Computed values

AgPbTeF (space group P4/nmm), at 3 GPa / r²SCAN / ΔV/V -4.752 %
lithium indium telluride (space group P-3m1), at 2 GPa / HSE06 / ΔV/V -5.048 %
scandium indium gallium nitride (ScInGaN3) (space group P3m1), at 3 GPa / r²SCAN / ΔV/V -1.383 %
rhombohedral Bi2Te3 (space group R-3m), at 1.5 GPa / r²SCAN+D3(BJ) / ΔV/V -4.307 %
Cd4Zn3S5Te2 (space group R3m), at 4.5 GPa / r²SCAN / ΔV/V -6.729 %
ordered Mg0.5Cd0.5O (space group R3m), at 4 GPa / r²SCAN / ΔV/V -3.361 %
GaAlB3N5 (space group R3m), at 5 GPa / r²SCAN / ΔV/V -1.745 %
copper manganese selenide (Cu4MnSe4) (space group I-42m), at 8 GPa / r²SCAN / ΔV/V -8.968 %
CuIn2PSe2 (space group I-4m2), at 4 GPa / r²SCAN / ΔV/V -5.373 %
η-Ti3N2, at 10 GPa / r²SCAN / ΔV/V -4.064 %
Ca-Mg-In compound CaMgIn (space group P4/nmm), at 3 GPa / r²SCAN / ΔV/V -6.676 %
Cs2TlVSe4 (space group I-42m), at 1 GPa / r²SCAN / ΔV/V -5.201 %
barium tantalum tin oxide (Ba2TaSnO6) (space group P4/mmm), at 12 GPa / r²SCAN / ΔV/V -8.423 %
WC-type niobium nitride (space group P-6m2), at 5 GPa / r²SCAN / ΔV/V -1.462 %
NaLi2BrI2 (space group I4/mmm), at 2 GPa / r²SCAN / ΔV/V -7.700 %
Al3P2As (space group I-4m2), at 3 GPa / r²SCAN / ΔV/V -3.208 %
AsSeCl (space group P3m1), at 3 GPa / HSE06+D3 / ΔV/V -9.245 %
AlBN2 (space group P3m1), at 2.5 GPa / r²SCAN / ΔV/V -0.943 %
wurtzite cadmium selenide (space group P6_3mc), at 8 GPa / r²SCAN / ΔV/V -11.11 %
HfMoS3Te (space group P3m1), at 2 GPa / r²SCAN+D3(BJ) / ΔV/V -4.323 %
AlB3As4 (space group R3m), at 5 GPa / r²SCAN / ΔV/V -4.022 %
Cs2PbF6 (space group P-3m1), at 4.5 GPa / r²SCAN / ΔV/V -11.83 %
chalcopyrite copper gallium diselenide (space group I-42d), at 4 GPa / r²SCAN / ΔV/V -4.937 %